First-principles data

## Hf2 Se4 Te2 Ti1 [P3m1], [11-20]–[0001] shear strain: +6.75%
r2SCAN+D3(BJ) results
average DOS within approximately ±0.2 eV of the Fermi level: 0.213 states/eV per atom
E_strain: 4.103 meV/atom
σ_shear: 0.726 GPa

## Al1 Ga4 N4 Sb1 [R3m]
DFT (LDA) results
average DOS within approximately ±0.2 eV of the Fermi level: 0.118 states/eV per atom

## Zr3Nb3Ir2 [R32]
DFT-HSE06 results
average DOS within approximately ±0.2 eV of the Fermi level: 0.594 states/eV per atom

## Ba1 I1 Pt1 Sr1 [P2₁/m]
DFT-HSE06 results
average DOS within approximately ±0.2 eV of the Fermi level: 0.305 states/eV per atom